First-principles data

We ran DFT-HSE06 on rutile MoO2 [P42/mnm] and found that its total magnetic moment per atom is 0.67 μ_B/atom.